DFT results

Q: What does DFT (r2SCAN) give for Cr<sub>4</sub>AlGeC<sub>2</sub> in No. 187?
A: The net spin moment is 0.00 μ_B/atom.